Simulation summary

formula	system	method	remark	result
α-quartz SiO2(0001) with a geminal silanol density of 9.7 nm⁻²	etch step (*O)2SiF2 + HCl(g) + NH3(g) → (*O)SiClF2 + *OH + NH3(g) (HCl breaking the Si-O back bond, with NH3 as the proton's relay), simulation box with 1.44 nm² in-plane area	r²SCAN+rVV10	a proton is already shared or passed in the adsorbed state; the saddle covers only a later part of the step	zero-point contribution to the activation barrier measured from the adsorbed reactant -0.06 eV
β-Si3N4(0001) with 6.0 NH2 and 6.0 NH per nm²	etch step (*N)2(*NH)Si(OH) + H2O(g) + NH3(g) → (*N)(*NH)Si(OH)2 + *NH + NH3(g) (H2O breaking the Si-N back bond (to *N), with NH3 as the proton's relay), 1.50 nm² cell	r²SCAN+rVV10	-	zero-point contribution to the activation barrier measured from the adsorbed reactant 0.01 eV; zero-point energy correction to the TS energy with respect to the isolated reactants 0.17 eV; zero-point correction ΔE_ZPE to the adsorption energy of the co-adsorbed reactant pair 0.16 eV; ZPE contribution to the overall reaction energy (reactants and products both separated) 0.12 eV
hydrogen-passivated Si0.5Ge0.5(100)-2×1 surface with a single H bonded to every dimer atom	etch step (*Si)SiH3 → *SiH + SiH2(g) (SiH2 leaving; once the site has reacted with 2 H2), reacting Si with initial Si–H 1.48, 1.48, 1.49 Å and Si–Si 2.35 Å, 1.48 Å and 2.35 Å bonds cleaved, 1.22 nm² supercell	r²SCAN+rVV10	one random arrangement of the alloy; the saddle covers only part of the step	zero-point contribution to the activation barrier -0.08 eV